Simulation summary

r2SCAN gives Ag2SnF6 (P4_2/mnm, #136) a mean atoms-in-molecules (AIM) basin volume for Ag of 20.8 Å³, a mean atoms-in-molecules (AIM) basin volume for Sn of 9.4 Å³ and a mean atoms-in-molecules (AIM) basin volume for F of 15.8 Å³.